Relaxed structures from a DFT study of these cases:
- an N vacancy with added 2 H near the interface of Si3N4 on the polar faces of GaN
- an N vacancy near the interface of Si3N4 on the polar faces of GaN

They can include metastable forms and reference structures, such as a clean host or a free molecule. Learned potentials proposed many of the starting structures, and made any amorphous part.

A periodic cell (Ga75H23N145Si50, charge -1), relaxed in r2SCAN:
293
Lattice="11.4786 0 0 -0.4415 11.4701 0 -0.2932 -0.2245 23.9293" pbc="T T T"
H 7.264 10.282 0.015
N 10.168 1.221 0.436
N 0.039 6.621 0.536
N 9.185 4.394 0.677
N 1.696 0.422 0.824
N 6.999 1.949 0.782
N 3.842 2.704 0.837
N 0.768 3.557 0.829
N 6.138 4.968 0.761
N 3.069 5.765 0.844
N 2.182 8.847 0.821
N 10.55 9.627 0.774
N 4.308 11.081 0.783
N 8.313 7.345 0.919
N 5.275 8.068 0.886
N 7.428 10.391 1.004
Ga 8.743 2.485 1.251
Ga 10.144 7.832 1.345
Ga 9.242 10.96 1.318
Ga 6.541 0.258 1.45
Ga 0.413 1.666 1.355
Ga 5.7 3.155 1.405
Ga 10.955 4.863 1.412
Ga 4.759 6.253 1.415
Ga 1.797 7.019 1.355
Ga 0.856 10.173 1.38
Ga 3.378 0.891 1.458
Ga 2.591 4.08 1.462
Ga 7.853 5.551 1.457
Ga 3.93 9.325 1.496
Ga 7.008 8.603 1.557
N 0.371 1.725 3.328
N 8.81 2.484 3.256
N 10.983 4.814 3.322
N 1.715 7.077 3.333
N 10.125 7.833 3.297
N 0.837 10.109 3.347
N 9.232 10.923 3.29
N 6.552 0.175 3.399
N 3.488 0.932 3.401
N 5.668 3.239 3.358
N 2.585 3.991 3.398
N 7.889 5.532 3.369
N 4.83 6.307 3.377
N 3.932 9.346 3.412
N 7.02 8.596 3.454
Ga 1.696 0.434 3.992
Ga 10.107 1.219 3.992
Ga 7.028 1.976 3.96
Ga 3.913 2.72 4.026
Ga 0.818 3.494 3.997
Ga 9.228 4.248 3.971
Ga 6.114 5.012 4.012
Ga 3.041 5.795 3.985
Ga -0.029 6.583 4
Ga 8.369 7.319 4.011
Ga 2.142 8.847 4.021
Ga 10.551 9.636 3.967
Ga 7.473 10.401 4.024
Ga 5.257 8.069 4.074
Ga 4.361 11.141 4.06
N 10.111 1.202 5.95
N 7.028 1.959 5.922
N 0.832 3.489 5.947
N 9.243 4.245 5.907
N 6.127 5.008 5.94
N 3.046 5.789 5.941
N -0.028 6.553 5.93
N 8.377 7.317 5.935
N 10.555 9.641 5.912
N 1.707 0.44 5.956
N 3.916 2.725 5.969
N 5.272 8.079 6.007
N 2.159 8.859 5.964
N 7.476 10.372 5.974
N 4.363 11.14 5.997
Ga 7.908 5.526 6.543
Ga 6.585 0.177 6.606
Ga 3.465 0.947 6.622
Ga 0.397 1.713 6.627
Ga 8.782 2.473 6.585
Ga 5.693 3.219 6.582
Ga 2.596 4.01 6.602
Ga 11 4.772 6.582
Ga 4.809 6.282 6.602
Ga 1.736 7.07 6.595
Ga 10.141 7.856 6.572
Ga 7.064 8.571 6.646
Ga 3.926 9.348 6.622
Ga 0.831 10.131 6.624
Ga 9.238 10.887 6.619
N 7.891 5.494 8.438
N 8.775 2.465 8.531
N 5.675 3.194 8.523
N 11.014 4.778 8.53
N 4.813 6.271 8.539
N 1.764 7.076 8.53
N 10.198 7.898 8.476
N 6.572 0.155 8.558
N 3.464 0.952 8.573
N 0.405 1.715 8.598
N 2.595 4.01 8.56
N 7.089 8.541 8.601
N 3.932 9.335 8.557
N 0.855 10.147 8.589
N 9.237 10.887 8.573
Ga 9.216 4.28 9.113
Ga 6.145 4.981 9.123
Ga -0.017 6.599 9.127
Ga 10.098 1.206 9.2
Ga 7.007 1.946 9.181
Ga 3.91 2.736 9.212
Ga 0.845 3.508 9.24
Ga 3.047 5.792 9.21
Ga 5.288 8.055 9.166
Ga 2.162 8.849 9.228
Ga 7.469 10.343 9.216
Ga 4.338 11.124 9.173
Ga 1.726 0.437 9.291
Ga 8.497 7.234 9.324
Ga 10.576 9.654 9.278
N 9.171 4.368 11.041
N 0.025 6.63 11.048
N 10.046 1.255 11.138
N 6.099 4.928 11.068
N 5.166 8.055 11.096
N 4.267 11.104 11.114
N 6.983 1.944 11.151
N 3.885 2.756 11.173
N 0.818 3.536 11.239
N 3.036 5.799 11.162
N 2.135 8.849 11.192
N 7.395 10.382 11.162
N 1.742 0.47 11.286
N 10.641 9.841 11.316
Ga 7.815 5.918 11.359
Ga 10.937 4.895 11.599
Ga 10.141 7.958 11.603
H 8.563 8.347 11.646
Ga 6.48 0.135 11.709
Ga 8.751 2.595 11.669
Ga 4.838 6.235 11.696
Ga 3.508 0.984 11.844
Ga 0.334 1.721 11.848
Ga 5.668 3.208 11.75
Ga 1.715 7.053 11.827
Ga 6.955 8.469 11.754
Ga 3.908 9.3 11.754
Ga 9.113 10.977 11.824
Ga 2.596 4.059 11.911
Ga 0.947 10.146 12.017
H 0.177 1.553 13.39
N 6.061 -0.062 13.538
H 3.893 1.169 13.473
N 8.88 2.971 13.541
N 10.745 5.233 13.551
N 8.079 5.867 13.598
N 5.122 6.074 13.625
N 10.015 7.839 13.586
N 6.929 8.358 13.712
N 2.944 4.3 13.8
H 7.083 5.67 13.759
N 1.401 7.126 13.758
N 4.031 8.656 13.78
N 8.981 0.006 13.941
N 5.553 3.13 13.854
H -0.075 4.553 13.969
Si 9.145 4.582 14.029
N 1.57 9.825 13.988
H 6.532 3.321 14.092
Si 8.423 7.579 14.135
H 4.246 9.6 14.141
Si -0.228 6.857 14.249
Si 5.465 7.627 14.247
H 0.415 2.685 14.42
Si 4.551 4.631 14.355
Si 5.495 1.286 14.512
Si 2.363 8.34 14.507
H 9.288 10.982 14.47
Si 6.916 11.162 14.613
Si 8.77 1.712 14.693
N 0.518 3.427 15.122
N 7.184 1.369 15.245
Si 2.15 3.914 15.256
Si 0.872 10.608 15.261
N 1.477 0.82 15.504
N 9.174 4.369 15.706
N 10.644 10.644 15.687
N 3.33 2.733 15.845
N 4.602 0.433 15.903
N 10.05 1.853 15.891
N 8.479 7.917 15.858
N 6.549 10.181 15.946
N -0.4 6.799 16.008
N 5.669 7.631 15.959
Si 10.574 3.475 16.142
N 4.695 4.817 16.091
N 2.778 8.043 16.204
Si -0.151 0.814 16.269
Si 2.982 1.171 16.279
H 9.054 5.173 16.307
N 1.938 5.25 16.402
Si 7.016 8.599 16.442
Si 9.804 7.604 16.901
Si 4.349 7.926 16.941
N 1.274 10.055 16.913
Si 5.236 10.865 16.923
H 6.377 2.026 17.035
Si 4.512 3.322 16.973
Si 0.483 5.754 17.143
Si 3.434 5.381 17.207
Si -0.38 10.215 17.308
N 11.035 4.211 17.591
Si 2.485 9.176 17.614
N 4.226 9.577 17.562
N 5.668 2.337 17.708
H 6.793 6.052 17.834
N 2.57 1.344 17.932
N -0.179 0.333 18
N 10.307 8.922 17.955
N 9.381 6.446 18.081
N 4.042 6.68 18.119
N 6.843 0.117 18.178
N 3.481 3.987 18.199
N 7.08 8.763 18.159
H 2.029 0.601 18.347
N 0.591 6.739 18.586
H 8.716 2.134 18.658
Si 7.912 5.995 18.787
Si 2.653 2.721 18.938
Si 7.359 10.356 18.883
Si 10.039 3.882 19.037
Si 5.904 1.267 19.147
N 9.614 2.204 19.129
N 8.335 4.426 19.321
N 2.085 8.843 19.346
Si 10.341 0.687 19.423
Si 10.551 6.507 19.367
N 8.966 10.668 19.513
Si 6.491 8.12 19.722
Si 10.101 9.295 19.656
Si 4.261 6.267 19.834
Si 1.59 7.258 19.942
N 4.966 -0.068 19.955
N 1.274 3.018 19.958
N 3.788 2.297 20.132
N 10.909 4.968 20.064
N 5.413 4.896 20.169
N 7.488 6.854 20.247
N 2.548 5.848 20.276
N 9.89 7.764 20.318
N 4.884 7.915 20.278
N 6.627 9.749 20.319
N 6.385 2.472 20.358
Si 7.101 4.036 20.43
N 2.131 0.309 20.511
Si 1.104 4.643 20.607
N -0.042 9.883 20.619
Si 1.705 10.054 20.596
Si 3.764 0.733 20.8
Si 4.882 3.361 20.755
Si 4.77 9.733 20.806
N 10.977 0.93 21.133
Si 1.119 1.59 21.052
H -0.4 10.703 21.126
Si 8.685 7.364 21.471
H 0.153 8.224 21.526
N 0.694 7.359 21.562
N 3.128 9.868 21.683
Si 7.251 10.09 21.917
N 8.354 0.28 22.151
N 7.36 4.292 22.167
N 0.76 4.819 22.314
N 8.197 8.741 22.315
N 4.514 3.627 22.415
N 9.54 6.018 22.36
N 5.522 10.14 22.405
H 7.562 0.81 22.535
N 4.071 0.928 22.475
Si 9.798 1.25 22.504
N 1.672 2.295 22.53
N 10.118 3.024 22.516
H 5.494 6.107 22.564
Si -0.169 6.229 22.651
Si 8.966 4.385 22.833
Si 5.785 4.71 22.945
Si 3.425 2.396 23.048
Si 0.377 3.342 23.04
Si 4.046 10.819 22.966
H 1.953 8.625 23.729
H 10.187 9.391 23.682
H 7.963 7.272 23.838
H 5.018 7.9 23.796

A periodic cell (Ga75H23N145Si50, charge -2, net moment 1 μB), relaxed in r2SCAN:
293
Lattice="11.4786 0 0 -0.4415 11.4701 0 -0.2932 -0.2245 23.9293" pbc="T T T"
H 7.266 10.276 0.015
N 10.172 1.216 0.426
N 0.043 6.623 0.525
N 9.184 4.396 0.669
N 1.697 0.421 0.819
N 6.996 1.948 0.774
N 3.839 2.704 0.833
N 0.767 3.556 0.825
N 6.138 4.965 0.76
N 3.07 5.764 0.839
N 2.182 8.846 0.821
N 10.55 9.625 0.773
N 4.307 11.079 0.779
N 8.311 7.346 0.916
N 5.274 8.066 0.885
N 7.427 10.389 1.003
Ga 8.742 2.48 1.254
Ga 10.146 7.829 1.345
Ga 9.243 10.961 1.321
Ga 0.41 1.663 1.354
Ga 5.7 3.151 1.408
Ga 10.952 4.864 1.413
Ga 4.759 6.251 1.418
Ga 1.797 7.017 1.355
Ga 0.854 10.172 1.381
Ga 6.542 0.259 1.452
Ga 3.377 0.89 1.46
Ga 2.588 4.081 1.463
Ga 7.855 5.551 1.458
Ga 3.929 9.324 1.497
Ga 7.007 8.601 1.561
N 0.37 1.724 3.328
N 8.805 2.486 3.26
N 10.982 4.812 3.326
N 1.715 7.076 3.334
N 10.124 7.832 3.299
N 0.837 10.109 3.349
N 9.231 10.921 3.293
N 6.551 0.175 3.401
N 3.488 0.932 3.402
N 5.666 3.239 3.36
N 2.583 3.99 3.399
N 7.888 5.534 3.37
N 4.829 6.306 3.38
N 3.932 9.346 3.413
N 7.018 8.596 3.457
Ga 1.695 0.434 3.994
Ga 10.103 1.22 3.992
Ga 7.028 1.975 3.967
Ga 3.912 2.72 4.028
Ga 0.816 3.492 3.999
Ga 9.226 4.248 3.976
Ga 6.115 5.011 4.015
Ga 3.04 5.794 3.988
Ga -0.03 6.582 4
Ga 8.37 7.32 4.014
Ga 2.141 8.846 4.022
Ga 10.549 9.635 3.97
Ga 7.474 10.402 4.028
Ga 5.256 8.068 4.077
Ga 4.36 11.141 4.061
N 7.026 1.958 5.93
N 9.243 4.246 5.916
N 6.129 5.008 5.946
N 3.047 5.787 5.945
N -0.026 6.552 5.934
N 8.377 7.316 5.941
N 10.557 9.64 5.917
N 1.708 0.441 5.96
N 10.112 1.201 5.954
N 3.917 2.725 5.973
N 0.833 3.488 5.953
N 5.273 8.078 6.012
N 2.16 8.858 5.967
N 7.475 10.371 5.981
N 4.363 11.14 6.001
Ga 7.91 5.527 6.549
Ga 6.585 0.176 6.61
Ga 3.465 0.947 6.624
Ga 0.396 1.712 6.629
Ga 8.783 2.472 6.586
Ga 5.693 3.219 6.586
Ga 2.596 4.009 6.606
Ga 11 4.772 6.585
Ga 4.81 6.282 6.605
Ga 1.737 7.069 6.595
Ga 10.142 7.856 6.571
Ga 7.065 8.57 6.65
Ga 3.927 9.348 6.624
Ga 0.833 10.132 6.625
Ga 9.239 10.887 6.62
N 7.893 5.498 8.447
N 8.774 2.465 8.537
N 5.675 3.196 8.53
N 11.014 4.778 8.537
N 4.813 6.273 8.545
N 1.766 7.076 8.534
N 10.201 7.898 8.477
N 6.571 0.155 8.565
N 3.464 0.953 8.579
N 0.405 1.716 8.606
N 2.595 4.01 8.568
N 7.091 8.54 8.609
N 3.933 9.335 8.562
N 0.858 10.148 8.594
N 9.237 10.887 8.579
Ga 9.217 4.279 9.116
Ga 6.146 4.983 9.126
Ga -0.014 6.598 9.127
Ga 10.098 1.206 9.201
Ga 7.007 1.946 9.184
Ga 3.911 2.737 9.215
Ga 0.844 3.507 9.243
Ga 3.048 5.793 9.212
Ga 5.289 8.056 9.169
Ga 2.164 8.849 9.228
Ga 7.469 10.344 9.217
Ga 4.339 11.125 9.175
Ga 1.725 0.438 9.293
Ga 8.504 7.238 9.328
Ga 10.578 9.655 9.275
N 9.169 4.368 11.046
N 10.046 1.253 11.143
N 6.1 4.929 11.073
N 0.03 6.627 11.051
N 5.16 8.057 11.101
N 4.265 11.105 11.12
N 6.983 1.944 11.157
N 3.886 2.756 11.182
N 0.817 3.536 11.247
N 3.037 5.797 11.166
N 2.134 8.848 11.196
N 7.394 10.38 11.165
N 1.742 0.47 11.298
N 10.641 9.835 11.317
Ga 7.816 5.925 11.36
Ga 10.936 4.895 11.597
Ga 10.135 7.947 11.594
Ga 6.481 0.134 11.71
Ga 8.751 2.594 11.67
Ga 4.839 6.236 11.696
H 8.564 8.358 11.661
Ga 3.509 0.984 11.84
Ga 5.67 3.211 11.754
Ga 1.717 7.053 11.827
Ga 6.953 8.463 11.752
Ga 3.905 9.302 11.756
Ga 9.114 10.971 11.818
Ga 0.331 1.721 11.852
Ga 2.595 4.059 11.912
Ga 0.944 10.142 12.015
H 0.167 1.56 13.395
N 6.059 -0.071 13.539
H 3.931 1.187 13.496
N 8.878 2.972 13.543
N 10.744 5.234 13.552
N 8.079 5.869 13.603
N 5.12 6.077 13.627
N 10.015 7.838 13.586
N 6.929 8.359 13.716
N 2.945 4.3 13.802
H 7.082 5.671 13.76
N 1.402 7.124 13.761
N 4.031 8.655 13.786
N 8.975 0.01 13.949
N 5.556 3.14 13.854
H -0.075 4.554 13.967
Si 9.143 4.583 14.028
N 1.573 9.822 13.991
H 6.534 3.325 14.097
Si 8.423 7.58 14.133
H 4.245 9.601 14.144
Si -0.229 6.858 14.247
Si 5.465 7.628 14.249
H 0.414 2.686 14.416
Si 4.554 4.633 14.353
Si 5.471 1.28 14.497
Si 2.364 8.338 14.509
H 9.283 10.984 14.472
Si 6.91 11.167 14.616
Si 8.762 1.713 14.694
N 0.519 3.425 15.122
N 7.173 1.372 15.241
Si 2.151 3.912 15.255
Si 0.874 10.607 15.26
N 1.478 0.82 15.5
N 9.174 4.369 15.707
N 10.647 10.642 15.683
N 3.33 2.73 15.844
N 4.596 0.426 15.907
N 10.048 1.853 15.889
N 8.48 7.92 15.858
N 6.546 10.181 15.947
N -0.4 6.799 16.007
N 5.67 7.63 15.961
Si 10.574 3.474 16.14
N 4.696 4.817 16.09
N 2.777 8.041 16.207
Si -0.152 0.814 16.262
Si 2.981 1.168 16.28
H 9.059 5.175 16.307
N 1.939 5.248 16.402
Si 7.016 8.601 16.44
Si 9.805 7.605 16.899
Si 4.35 7.925 16.942
N 1.276 10.058 16.913
Si 5.234 10.865 16.924
H 6.372 2.02 17.025
Si 4.513 3.321 16.969
Si 0.483 5.754 17.14
Si 3.436 5.38 17.206
Si -0.379 10.217 17.305
N 11.036 4.212 17.587
Si 2.486 9.175 17.613
N 4.226 9.575 17.564
N 5.669 2.336 17.702
H 6.796 6.053 17.829
N 2.566 1.345 17.93
N -0.179 0.335 17.992
N 10.309 8.923 17.952
N 9.382 6.447 18.079
N 4.043 6.679 18.118
N 6.843 0.118 18.176
N 3.483 3.986 18.195
N 7.081 8.764 18.157
H 2.026 0.604 18.347
H 8.715 2.136 18.642
N 0.592 6.739 18.582
Si 7.913 5.996 18.784
Si 2.655 2.722 18.935
Si 7.36 10.357 18.88
Si 10.038 3.884 19.033
Si 5.903 1.269 19.144
N 9.613 2.206 19.115
N 8.334 4.427 19.316
N 2.085 8.842 19.342
Si 10.342 0.691 19.415
Si 10.553 6.508 19.366
N 8.967 10.671 19.504
Si 6.492 8.122 19.721
Si 10.101 9.297 19.653
Si 4.263 6.266 19.833
N 4.965 -0.067 19.949
Si 1.591 7.257 19.939
N 1.276 3.02 19.95
N 3.792 2.295 20.126
N 10.91 4.968 20.058
N 5.413 4.895 20.162
N 7.488 6.854 20.243
N 2.55 5.848 20.271
N 9.888 7.766 20.314
N 4.885 7.915 20.275
N 6.627 9.751 20.316
N 6.386 2.474 20.352
Si 7.102 4.037 20.428
N 2.132 0.309 20.504
Si 1.104 4.642 20.605
N -0.042 9.886 20.613
Si 1.705 10.055 20.593
Si 3.764 0.733 20.797
Si 4.883 3.361 20.752
Si 4.771 9.735 20.803
Si 1.118 1.591 21.044
N 10.979 0.933 21.114
H -0.398 10.708 21.118
N 0.695 7.356 21.549
Si 8.687 7.364 21.47
H 0.156 8.222 21.518
N 3.128 9.87 21.676
Si 7.25 10.094 21.915
N 8.354 0.281 22.141
N 7.36 4.293 22.161
N 0.76 4.818 22.308
N 8.194 8.743 22.307
N 4.513 3.626 22.41
N 9.541 6.018 22.351
N 5.519 10.142 22.398
H 7.566 0.813 22.533
N 4.071 0.929 22.47
Si 9.807 1.242 22.505
N 1.672 2.296 22.521
N 10.118 3.024 22.506
H 5.492 6.101 22.559
Si -0.167 6.231 22.649
Si 8.966 4.384 22.831
Si 5.786 4.707 22.948
Si 3.422 2.395 23.047
Si 0.374 3.34 23.038
Si 4.045 10.819 22.966
H 1.952 8.625 23.729
H 10.192 9.394 23.681
H 7.959 7.272 23.835
H 5.018 7.896 23.795

A periodic cell (Ga75H23N145Si50, charge -1), relaxed in r2SCAN:
293
Lattice="11.4786 0 0 -0.4415 11.4701 0 -0.2932 -0.2245 23.9293" pbc="T T T"
H 7.272 10.273 0.021
N 10.166 1.218 0.442
N 0.037 6.619 0.541
N 9.185 4.393 0.683
N 1.694 0.419 0.832
N 6.998 1.947 0.792
N 3.841 2.701 0.84
N 0.767 3.556 0.833
N 6.137 4.967 0.767
N 2.18 8.844 0.831
N 10.548 9.623 0.784
N 4.308 11.077 0.784
N 3.068 5.764 0.856
N 8.312 7.343 0.927
N 5.275 8.066 0.895
N 7.428 10.386 1.011
Ga 8.743 2.484 1.254
Ga 9.24 10.958 1.326
Ga 0.412 1.665 1.356
Ga 5.699 3.154 1.409
Ga 10.954 4.862 1.417
Ga 4.759 6.251 1.423
Ga 1.794 7.016 1.363
Ga 10.142 7.828 1.353
Ga 0.853 10.169 1.387
Ga 6.54 0.254 1.452
Ga 3.379 0.887 1.458
Ga 2.59 4.077 1.466
Ga 7.851 5.548 1.464
Ga 3.93 9.323 1.502
Ga 7.008 8.6 1.567
N 0.368 1.723 3.33
N 8.808 2.483 3.263
N 10.98 4.814 3.331
N 1.71 7.074 3.344
N 10.12 7.829 3.308
N 9.229 10.917 3.301
N 6.551 0.17 3.405
N 3.487 0.929 3.403
N 5.667 3.239 3.364
N 2.583 3.988 3.404
N 7.887 5.531 3.379
N 4.83 6.306 3.388
N 3.932 9.342 3.42
N 0.832 10.106 3.356
N 7.019 8.591 3.466
Ga 1.694 0.433 3.992
Ga 10.105 1.216 3.994
Ga 7.025 1.973 3.963
Ga 3.912 2.717 4.029
Ga 0.816 3.491 3.998
Ga 9.225 4.246 3.979
Ga 6.113 5.011 4.023
Ga 3.041 5.792 3.991
Ga -0.034 6.583 4.012
Ga 8.366 7.316 4.028
Ga 2.14 8.844 4.026
Ga 10.547 9.63 3.979
Ga 7.469 10.396 4.036
Ga 5.257 8.067 4.087
Ga 4.359 11.139 4.063
N 7.022 1.956 5.926
N 0.829 3.487 5.948
N 9.238 4.243 5.919
N 3.046 5.788 5.948
N -0.037 6.556 5.947
N 10.55 9.63 5.927
N 1.703 0.438 5.957
N 10.109 1.195 5.952
N 3.915 2.722 5.972
N 6.127 5.008 5.954
N 8.372 7.312 5.957
N 5.273 8.078 6.023
N 2.157 8.857 5.969
N 7.47 10.364 5.99
N 4.359 11.138 6
Ga 6.578 0.176 6.612
Ga 3.461 0.946 6.625
Ga 0.394 1.71 6.627
Ga 8.778 2.465 6.583
Ga 5.689 3.219 6.59
Ga 2.595 4.007 6.604
Ga 10.999 4.768 6.586
Ga 7.905 5.522 6.564
Ga 4.808 6.282 6.618
Ga 1.735 7.067 6.598
Ga 10.13 7.853 6.601
Ga 3.923 9.348 6.629
Ga 0.829 10.13 6.624
Ga 9.234 10.883 6.624
Ga 7.062 8.564 6.678
N 8.772 2.449 8.527
N 5.672 3.2 8.531
N 11.015 4.771 8.53
N 7.896 5.487 8.469
N 1.76 7.074 8.532
N 10.186 7.89 8.514
N 6.562 0.156 8.564
N 3.457 0.952 8.574
N 0.4 1.711 8.595
N 2.594 4.007 8.558
N 4.815 6.275 8.557
N 7.098 8.524 8.647
N 3.926 9.337 8.561
N 0.849 10.141 8.586
N 9.231 10.88 8.578
Ga 9.226 4.253 9.108
Ga 6.145 4.983 9.149
Ga -0.012 6.586 9.136
Ga 10.098 1.197 9.201
Ga 7.002 1.95 9.185
Ga 3.907 2.734 9.218
Ga 0.847 3.5 9.241
Ga 3.043 5.788 9.212
Ga 5.277 8.063 9.19
Ga 2.158 8.846 9.229
Ga 7.461 10.35 9.219
Ga 4.328 11.126 9.185
Ga 1.72 0.432 9.29
Ga 10.575 9.655 9.279
Ga 8.512 7.183 9.359
N 9.217 4.286 11.026
N 0.003 6.622 11.05
N 10.059 1.226 11.138
N 6.106 4.94 11.09
N 5.136 8.098 11.114
N 4.246 11.117 11.121
N 6.976 1.975 11.15
N 3.88 2.753 11.172
N 0.83 3.523 11.234
N 3.028 5.8 11.154
H 7.232 7.142 11.153
N 2.113 8.845 11.186
N 7.372 10.47 11.167
N 1.715 0.443 11.274
N 10.596 9.777 11.301
Ga 7.886 5.666 11.548
H 8.508 8.396 11.531
Ga 10.958 4.875 11.621
Ga 10.076 7.892 11.643
Ga 6.44 0.198 11.718
Ga 8.765 2.545 11.69
Ga 4.826 6.261 11.707
Ga 0.339 1.714 11.85
Ga 5.65 3.219 11.769
Ga 1.701 7.049 11.826
Ga 6.89 8.672 11.796
Ga 3.868 9.321 11.777
Ga 9.116 10.97 11.841
Ga 3.472 0.983 11.869
Ga 2.6 4.059 11.917
Ga 0.908 10.118 12.007
H 0.193 1.537 13.391
H 3.774 1.143 13.459
N 8.909 2.965 13.54
N 8.101 5.84 13.495
N 6.068 -0.009 13.551
N 10.785 5.215 13.555
N 5.012 6.105 13.614
N 10.007 7.849 13.594
N 1.402 7.128 13.75
N 6.932 8.343 13.68
N 2.939 4.275 13.801
N 4.028 8.688 13.78
N 8.992 0.004 13.937
N 5.557 3.135 13.867
H -0.029 4.55 13.976
Si 9.125 4.611 14.008
N 1.548 9.824 13.974
H 6.533 3.375 14.081
Si 8.396 7.466 14.096
Si -0.231 6.852 14.237
Si 5.462 7.615 14.226
H 4.239 9.624 14.162
H 0.419 2.677 14.432
Si 4.545 4.65 14.354
Si 2.361 8.344 14.498
H 9.292 10.979 14.479
Si 5.556 1.325 14.565
Si 6.929 11.171 14.616
Si 8.795 1.724 14.697
N 0.526 3.41 15.14
N 7.218 1.376 15.276
Si 2.153 3.905 15.261
Si 0.867 10.61 15.255
N 1.49 0.818 15.51
N 9.172 4.379 15.688
N 10.641 10.659 15.681
N 8.457 7.857 15.834
N 4.625 0.45 15.911
N 10.057 1.858 15.903
N 3.341 2.734 15.854
N 5.663 7.635 15.939
N 6.56 10.176 15.936
N -0.4 6.797 16
Si 10.569 3.488 16.134
N 4.691 4.825 16.092
N 2.774 8.043 16.195
Si -0.139 0.824 16.276
Si 2.994 1.172 16.283
H 9.022 5.168 16.302
N 1.935 5.247 16.401
Si 7.02 8.582 16.424
Si 9.789 7.588 16.88
Si 4.348 7.927 16.925
N 1.264 10.044 16.904
Si 5.246 10.861 16.921
Si 4.519 3.333 16.979
H 6.395 2.045 17.054
Si 0.479 5.757 17.137
Si 3.43 5.384 17.205
Si -0.391 10.211 17.297
N 4.223 9.579 17.549
N 11.028 4.216 17.589
Si 2.482 9.173 17.604
N 5.677 2.351 17.719
H 6.789 6.047 17.835
N 2.576 1.342 17.935
N 10.286 8.918 17.935
N -0.173 0.328 18.002
N 9.378 6.441 18.079
N 4.04 6.686 18.113
N 7.078 8.761 18.147
N 6.844 0.116 18.176
N 3.482 3.993 18.204
H 2.023 0.604 18.344
H 8.73 2.13 18.637
N 0.589 6.742 18.583
Si 7.911 5.991 18.784
Si 2.656 2.722 18.939
Si 7.361 10.352 18.875
Si 10.039 3.882 19.035
Si 5.907 1.268 19.149
N 9.617 2.203 19.13
N 8.334 4.424 19.323
N 2.088 8.843 19.34
Si 10.343 0.684 19.421
Si 10.549 6.506 19.36
N 8.966 10.666 19.508
Si 10.098 9.29 19.64
Si 6.491 8.118 19.712
Si 4.26 6.268 19.829
Si 1.588 7.259 19.938
N 4.967 -0.068 19.955
N 1.275 3.018 19.96
N 3.787 2.298 20.138
N 10.909 4.968 20.064
N 5.413 4.896 20.173
N 7.487 6.854 20.244
N 2.546 5.85 20.274
N 9.889 7.763 20.314
N 4.885 7.915 20.274
N 6.629 9.747 20.314
N 6.385 2.47 20.366
Si 7.101 4.035 20.432
N 2.131 0.308 20.514
Si 1.103 4.644 20.606
N -0.043 9.882 20.6
Si 1.704 10.054 20.589
Si 3.764 0.732 20.801
Si 4.882 3.361 20.758
Si 4.771 9.729 20.802
N 10.977 0.929 21.135
Si 1.119 1.59 21.053
H -0.403 10.697 21.112
Si 8.684 7.364 21.467
H 0.148 8.223 21.522
N 0.692 7.361 21.563
N 3.129 9.867 21.679
Si 7.251 10.087 21.913
N 8.355 0.277 22.152
N 7.359 4.292 22.171
N 0.76 4.82 22.316
N 8.197 8.739 22.317
N 4.514 3.626 22.42
N 9.539 6.019 22.363
N 5.523 10.137 22.403
H 7.56 0.81 22.525
N 4.071 0.926 22.477
Si 9.798 1.248 22.503
N 1.671 2.293 22.534
N 10.117 3.023 22.521
H 5.493 6.108 22.571
Si -0.17 6.23 22.65
Si 8.965 4.386 22.837
Si 5.785 4.71 22.949
Si 3.425 2.394 23.049
Si 0.377 3.343 23.042
Si 4.046 10.815 22.963
H 1.95 8.621 23.738
H 10.183 9.387 23.692
H 7.963 7.269 23.846
H 5.021 7.897 23.805
